Task: estimate the r²SCAN+rVV10 result for NaBeSnF7 in P21/c (remark: without LO-TO splitting).
Answer: maximum zone-center phonon frequency (no LO-TO splitting) 986 cm^-1

Task: estimate the AMSET (r²SCAN's bands fitted to HSE06's, with spin-orbit coupling) result for CdSr$_{2}$N$_{2}$ in I4/mmm, no. 139 (temperature: 300, bands: hse06, carriers: holes, doping: 19).
Answer: fraction of hole scattering due to polar phonons in the pure crystal at 300 K 94 %, Fröhlich scattering rate for holes in the pristine material at 300 K 87.9 per ps, electrical conductivity σ computed with AMSET for 10¹⁹ cm⁻³ hole doping at 300 K 30 S/cm and Seebeck coefficient calculated with AMSET at 300 K and a hole concentration of 10¹⁹ cm⁻³ 364 uV/K

Task: estimate the r²SCAN+rVV10 result for Cs$_{3}$SbTe$_{4}$ in I$\bar{4}$3m, no. 217.
Answer: density ρ 4.60 g cm⁻³, decomposition energy (negative if stable) 37 meV per atom and cohesive energy 2.73 eV atom⁻¹

Q: What does rev-vdW-DF2 give for β-hafnium nitride bromide?
A: The ΔE$_{f}$ is -1.77 eV atom⁻¹.

Task: estimate the r²SCAN, of the electrons alone, at long wavelengths result for SnAgCl$_{3}$ in R3c, no. 161.
Answer: linear birefringence 0.096 and RI 2.032

Task: estimate the a calculation of effective masses (r²SCAN on HSE06's structure, without spin-orbit coupling) result for SnCuKSe$_{3}$ in P222$_{1}$, no. 17.
Answer: lowest hole effective mass in any crystal direction 1.35 m_0, maximum eigenvalue of the hole effective-mass tensor 5.27 m_0, vertical energy spacing from the valence band edge to the next band below 0.02 eV, minimum CB to CB+1 separation ΔE$_{min}$ around the CBM 0.90 eV, closest approach in energy of the top valence band to the next lower band around the VBM 0.00 eV and larger of mean m$_{e}$* and mean m$_{h}$* at the r²SCAN level 1.95 m_0

Q: What does r2SCAN meta-GGA give for Be$_{2}$Ir$_{2}$B in P4/nmm, no. 129?
A: The volume is 10.2 Å³ per atom.

Task: estimate the r2SCAN meta-GGA result for GeSbAs in Pnma, no. 62.
Answer: density ρ 5.59 g cm⁻³, decomposition energy (negative if stable) 45 meV per atom and cohesive energy 3.09 eV atom⁻¹